Q: What does r²SCAN give for aluminum-site germanium (GeAl) in trigonal Ga2AlP2As in No. 156 (1 of 4 replaced)?
A: The lattice constant a is 3.915 Å, the lattice constant c is 9.570 Å, the mean distance from the doped site to its 4 nearest neighbours is 2.439 Å and the change in volume per atom is 0.262 %.

Task: estimate the GGA-PBEsol result for Fe2CoNi in P4/mmm.
Answer: lattice constant a 2.480 Å and lattice constant c 21.03 Å

Q: What does PBE+D3(BJ) give for selenium-site antimony (SbSe) in hexagonal MoSeTe in No. 187 (1 of 8 replaced)?
A: The lattice constant a is 3.407 Å, the lattice constant c is 12.95 Å, the mean distance from the doped site to its 3 nearest neighbours is 2.734 Å and the change in volume per atom is -0.134 %.

Task: estimate the GGA-PBEsol result for rhombohedral Zn2PI in No. 160.
Answer: lattice constant a 4.029 Å and lattice constant c 21.40 Å

Q: What does GGA-PBE give for tin-site bismuth (BiSn) (site 2 of 3) in orthorhombic CdSn5O6 in No. 25 (1 of 10 replaced)?
A: The lattice constant a is 3.877 Å, the lattice constant b is 11.61 Å, the lattice constant c is 4.879 Å, the mean distance from the doped site to its 4 nearest neighbours is 2.250 Å and the change in volume per atom is -1.969 %.

Task: estimate the GGA-PBE result for Zn substituting for Ga (next to 4 Sb) in Ga3AsSb2 in P3m1 (1 in 12).
Answer: lattice constant a 4.270 Å, lattice constant c 10.56 Å, mean distance from the doped site to its 4 nearest neighbours 2.615 Å and change in volume per atom -0.637 %

Q: What does r²SCAN give for aluminum-site lead (PbAl) in orthorhombic In2AlGaP2As2 in No. 42 (1 of 4 replaced)?
A: The lattice constant a is 8.234 Å, the lattice constant b is 8.268 Å, the lattice constant c is 11.70 Å, the mean distance from the doped site to its 4 nearest neighbours is 2.733 Å and the change in volume per atom is 2.903 %.

Task: estimate the r²SCAN result for selenium-site chlorine (ClSe) (site 1 of 3) in trigonal ordered ZnSe0.75Te0.25 in No. 156 (16.7% Cl substitution).
Answer: lattice constant a 4.094 Å, lattice constant c 13.72 Å, mean distance from the doped site to its 4 nearest neighbours 2.670 Å and change in volume per atom 2.929 %